Simulation summary

| formula | case | method | remark | ΔΔE_ads vs. clean surface (positive = weaker binding) [eV] |
|---|---|---|---|---|
| CH3CH2I adsorbed on Mo(110) precovered with 1.1 PhMe per nm² | 1.75 nm² cell | RPBE//rev-vdW-DF2 | the same calculation in rev-vdW-DF2 missed its lab check on clean surfaces; the clean surface's cell may differ in width | 0.15 |
| CHOH on acac-precovered Rh(111) (1.3 acac/nm²) | 1.57 nm² cell, acac: acetylacetonate | r2SCAN+rVV10//rev-vdW-DF2 | the same calculation in rev-vdW-DF2 missed its lab check on clean surfaces; the slab's lower magnetic state isn't used; the clean surface's cell may differ in width | -0.30 |
| CH2OH(ads) on Ru(10-15) at a preadsorbed DMBD coverage of 1.2 nm⁻² | 1.69 nm² cell, dmbd: 2,3-dimethylbutadiene | optB88-vdW//rev-vdW-DF2 | the same calculation in rev-vdW-DF2 missed its lab check on clean surfaces; the clean surface's cell may differ in width | -0.01 |